DFT results

Crystal  Space group  Method  Remark  Mixing energy relative to Ba<sub>3</sub>Fe<sub>2</sub>O<sub>8</sub> and Ba<sub>3</sub>Ru<sub>2</sub>O<sub>8</sub> in the R-3m structure [meV atom⁻¹]
Ba<sub>3</sub>FeRuO<sub>8</sub>  #160  DFT-r2SCAN  doubtful: the cell and its end members may not have kept one structure  -28.74